crystal  space group  system  method  remark  result
CuHfNS(11-20) surface  No. 166  7.2 Å slab  HSE12  -  electron affinity 3.81 eV
NaCl-type indium(III) arsenide  -  -  DFT-PBEsol  -  a 5.656 Å
Ag7Zn2Ga2  No. 44  -  DFT-PBEsol  without LO-TO splitting  highest optical phonon frequency at Γ 184 cm^-1
InSnBr3(11-20) surface  No. 161  11.9 Å slab  HISS  doubtful: the cells may differ in a second way, such as a distortion that only some of them made, so their differences needn't come from the stated change  electron affinity 3.35 eV